As measured, SrC2 (I4/mmm) has a formation enthalpy of -18 kcal/mol (298 K). At the AM05 level, monoclinic SrC2 (space group No. 12) (remark: doubtful: it includes the strain energy of another functional's geometry) shows an E_form of 0.11 eV per atom.

According to MS-B86bl, orthorhombic W3CrB4 (space group No. 44) (remark: doubtful: it includes the strain energy of another functional's geometry) has an E_form of -0.35 eV per atom.

At the r²SCAN level, rhombohedral Ba2TlSbO6 (space group No. 148) shows an E_form of -2.11 eV per atom.

According to PET-MAD-S 1.6 (machine-learned potential), rhombohedral Sn3ZnTe4 (space group No. 166) has an E_form of -0.26 eV per atom.

At the r²SCAN level, tetragonal K2FeF5 (space group No. 123) shows an E_form of -2.88 eV per atom.

At the r²SCAN level, tetragonal K2ScH5 (space group No. 123) shows an E_form of -0.34 eV per atom.

According to r²SCAN, trigonal Sn2Pb13Si (space group No. 156) has an E_form of 0.23 eV per atom.

According to GGA-PBEsol, orthorhombic YbRuS3 (space group No. 62) has an E_form of -1.08 eV per atom.

According to mBEEF, trigonal NiPt4Al5 (space group No. 156) (remark: doubtful: it includes the strain energy of another functional's geometry) has an E_form of -0.53 eV per atom.

According to r²SCAN, rhombohedral Zr4Ru (space group No. 166) has an E_form of -0.27 eV per atom.

According to PBEsol+D3, tetragonal MgHgPb2P4 (space group No. 82) has an E_form of 0.02 eV per atom.

According to PET-OMat-S (machine-learned potential), tetragonal LaAu2Si2 (space group No. 129) has an E_form of -0.66 eV per atom.

According to DFT-LDA, triclinic C10H10AuN2S8 (space group No. 2) (remark: doubtful: it includes the strain energy of another functional's geometry) has an E_form of -0.04 eV per atom.

According to SCAN+rVV10, Cs3RbO2 (space group P-4m2) has an E_form of -1.15 eV per atom.

At the r²SCAN level, orthorhombic TbRu2GeC (space group No. 63) (remark: doubtful: it includes the strain energy of another functional's geometry) shows an E_form of -0.59 eV per atom.

According to GGA-PBEsol, monoclinic Na2ScSbTe4 (space group No. 10) has an E_form of -0.81 eV per atom.

At the rSCAN level, monoclinic Tl4RuO4 (space group No. 12) (remark: doubtful: it includes the strain energy of another functional's geometry) shows an E_form of -0.76 eV per atom.

At the r²SCAN level, hexagonal Ti5Nb (space group No. 191) shows an E_form of 0.04 eV per atom.

According to GGA-PBEsol, orthorhombic MnRuCo3Ni3 (space group No. 38) has an E_form of 0.07 eV per atom.

According to HSE, orthorhombic AgAlSTe (space group No. 24) (remark: doubtful: it includes the strain energy of another functional's geometry) has an E_form of -0.65 eV per atom.

At the RPA@r2SCAN level, Ru2Al3 (space group I4/mmm) shows an E_form of -0.70 eV per atom.

According to MS1, cubic NbIrCu4 (space group No. 216) has an E_form of -0.15 eV per atom.

According to GGA-PBEsol, TiVO4 (space group Pmc21) has an E_form of -2.70 eV per atom.

According to PET-MAD-S 1.6 (machine-learned potential), orthorhombic Ag2SbGaTe4 (space group No. 39) has an E_form of -0.12 eV per atom.